Relaxed structures from a DFT study of the aqueous cleavage of the Si-O bond of Si(OH)2-O in the ring Si(OH)2O(SiH2O)3 (a cluster model of SiO2) by two HF; 3 further explicit waters, its parts already together

They can include metastable forms and fragments. Learned potentials proposed many of the starting structures.

The reactants' complex (2 F, 16 H, 9 O and 4 Si atoms, singlet), relaxed in B3LYP-D4 in a continuum of water:
31
pbc="F F F"
O -0.865 -1.02 1.833
Si -0.222 0.351 1.259
O 1.411 0.436 1.499
O -0.949 1.576 2.029
Si -1.726 3.018 2.007
O -2.501 3.204 0.579
Si -2.5 3.411 -1.046
O -1.968 2.054 -1.788
Si -1.313 0.555 -1.688
O -0.369 0.48 -0.348
F -0.267 -3.127 0.441
F -0.226 -2.504 -1.789
O 3.007 -1.182 0.133
O 2.251 -3.379 1.14
O 2.154 -1.337 -2.259
H -0.654 -1.864 1.347
H 1.745 0.469 2.409
H -2.734 3.013 3.082
H -0.732 4.098 2.176
H -3.889 3.669 -1.471
H -1.597 4.527 -1.397
H -2.406 -0.43 -1.588
H -0.461 0.356 -2.871
H -0.255 -2.789 -0.779
H 1.262 -1.749 -2.164
H 2.444 -0.513 0.626
H 2.756 -2.109 0.538
H 2.639 -4.163 0.72
H 1.289 -3.384 0.89
H 2.68 -1.195 -0.85
H 1.998 -0.474 -2.673

The products' complex (2 F, 16 H, 9 O and 4 Si atoms, singlet), relaxed in B3LYP-D4 in a continuum of water:
31
pbc="F F F"
O -1.724 0.343 -0.081
Si -0.965 1.73 0.291
O 0.5 1.897 -0.347
O -0.897 1.973 1.89
Si 0.055 2.285 3.192
O 1.512 1.57 3.008
Si 2.538 0.585 2.197
O 1.714 -0.648 1.511
Si 0.789 -1.998 1.514
O -0.363 -1.888 0.34
F -1.94 2.868 -0.294
F -2.015 -1.724 -3.598
O -3.222 -0.102 -2.293
O 1.629 0.231 -2.017
O 0.267 -2.153 -2.214
H -1.265 -0.523 0.117
H 0.889 1.248 -1.01
H -0.62 1.722 4.377
H 0.258 3.742 3.31
H 3.5 0.049 3.181
H 3.215 1.34 1.128
H 1.658 -3.164 1.253
H 0.066 -2.098 2.797
H 1.723 0.605 -2.906
H -0.542 -2.072 -2.769
H -2.696 0.105 -1.477
H -2.53 -1.018 -3.054
H -3.312 0.739 -2.771
H 1.156 -0.626 -2.144
H -0.108 -2.07 -0.611
H 0.73 -2.948 -2.519

An intermediate (2 F, 16 H, 9 O and 4 Si atoms, singlet), relaxed in B3LYP-D4 in a continuum of water:
31
pbc="F F F"
O -0.001 -0.773 -1.943
Si 0.017 0.582 -0.645
O 1.361 1.224 -1.397
O 0.224 -0.57 0.528
Si 0.252 -0.519 2.165
O -1.143 0.127 2.746
Si -2.228 1.349 2.649
O -2.917 1.398 1.163
Si -2.743 1.8 -0.419
O -1.531 0.933 -1.105
F 0.062 1.858 0.49
F 3.571 -1.457 0.387
O 2.014 -2.41 -1.665
O 3.543 0.955 0.211
O -2.256 -2.13 -1.971
H -0.852 -1.311 -1.957
H 1.624 0.815 -2.235
H 1.397 0.279 2.65
H 0.328 -1.911 2.647
H -3.3 1.059 3.62
H -1.565 2.637 2.937
H -3.991 1.431 -1.112
H -2.471 3.249 -0.531
H 3.347 1.37 1.067
H -2.148 -3.036 -1.638
H 2.582 -2.456 -2.45
H 0.771 -1.425 -1.868
H 3.558 -0.436 0.341
H 2.771 1.17 -0.373
H 2.597 -2.09 -0.942
H -2.875 -1.712 -1.35

The reactants' complex (2 F, 16 H, 9 O and 4 Si atoms, singlet), relaxed in B3LYP-D4 in a continuum of water:
31
pbc="F F F"
O -0.36 -1.364 -2.593
Si -0.526 -0.24 -1.416
O 0.536 0.968 -1.714
O -0.173 -1.036 -0.055
Si -0.211 -1.251 1.567
O -0.888 0.057 2.281
Si -2.174 1.059 2.436
O -2.999 1.141 1.026
Si -3.137 1.305 -0.593
O -2.034 0.35 -1.348
F -0.048 2.697 0.268
F 3.071 -2.326 -0.361
O 1.647 -3.201 -2.128
O 2.974 0.463 -0.285
O 1.846 2.013 1.571
H -0.456 -1.115 -3.525
H 0.387 1.774 -1.171
H 1.169 -1.377 2.066
H -1.019 -2.454 1.853
H -3.093 0.509 3.453
H -1.676 2.393 2.817
H -4.476 0.836 -0.992
H -2.905 2.711 -0.977
H 3.035 -0.511 -0.217
H 1.598 1.548 2.385
H 0.898 -2.591 -2.332
H 1.236 -4.04 -1.862
H 2.253 0.614 -0.93
H 2.321 1.348 0.992
H 2.461 -2.688 -1.084
H 0.744 2.407 0.87

An intermediate (2 F, 16 H, 9 O and 4 Si atoms, singlet), relaxed in B3LYP-D4 in a continuum of water:
31
pbc="F F F"
O -0.172 1.296 -0.856
Si -1.114 0.788 0.449
O -2.627 0.077 0.265
O -0.507 0.993 1.989
Si 0.382 2.018 2.889
O 1.968 1.818 2.493
Si 2.959 0.793 1.679
O 2.167 -0.587 1.307
Si 0.8 -1.495 1.256
O -0.357 -0.816 0.313
F -1.86 2.349 0.488
F 0.748 -1.459 -3.505
O 1.788 0.132 -2.116
O -3.301 -1.377 -1.943
O -0.923 -2.228 -1.74
H -0.337 2.209 -1.134
H -3.341 0.729 0.331
H 0.195 1.66 4.309
H 0.034 3.431 2.636
H 4.108 0.466 2.547
H 3.397 1.445 0.429
H 1.157 -2.779 0.619
H 0.321 -1.711 2.637
H -3.976 -2.045 -1.743
H -0.321 -1.954 -2.499
H 1.05 0.601 -1.61
H 1.258 -0.696 -2.89
H -3.187 -0.851 -1.111
H 2.26 0.815 -2.618
H -0.667 -1.655 -0.92
H -1.9 -1.964 -1.947
